Calculated properties

- Tm(0001)/KSmS2(0001) junction: r²SCAN+rVV10 minimum interfacial distance 3.79 angstrom, interfacial dipole energy 1.18 eV
- TaN(10-11) (P-6m2)/ZrMo2O8(001) junction: r²SCAN+rVV10 minimum interfacial distance 1.91 angstrom, interfacial dipole energy -0.759 eV
- Cu(111)/LiNbO3(11-20) junction: r²SCAN+rVV10 minimum interfacial distance 1.94 angstrom, interfacial dipole energy 0.823 eV
- P6/mmm HfB2(10-11) on R-3c Ga2O3(0001): r²SCAN+rVV10 minimum interfacial distance 2.04 angstrom, interfacial dipole energy 0.188 eV
- AlB2(10-12)/AgGaTe2(110) junction: r²SCAN+rVV10 minimum interfacial distance 2.11 angstrom, interfacial dipole energy 0.355 eV
- Fd-3m PrPt2(100) on P21/c NdS2(100): r²SCAN+rVV10 minimum interfacial distance 2.44 angstrom, interfacial dipole energy -0.478 eV
- cubic GaN(111)B/AgCd2GaS4(110) junction, lattice match 2: r²SCAN+rVV10 minimum interfacial distance 1.77 angstrom
- P6/mmm ScB2(10-11) on F-43m AlAs(110): r²SCAN+rVV10 minimum interfacial distance 2.09 angstrom, interfacial dipole energy -0.808 eV
- cubic C(110)/As2Te3(100) junction, lattice match 2: r²SCAN+rVV10 minimum interfacial distance 2.04 angstrom
- ScGe2(010)/CeO2(110) junction: r²SCAN+rVV10 minimum interfacial distance 1.98 angstrom, interfacial dipole energy -0.533 eV
- MnPt(110)/YCuS2(100) junction, lattice match 3: r²SCAN+rVV10 minimum interfacial distance 2.27 angstrom, interfacial dipole energy 0.0438 eV
- Au(111)/La3TaO7(110) junction: r²SCAN+rVV10 minimum interfacial distance 2.22 angstrom, interfacial dipole energy 1.42 eV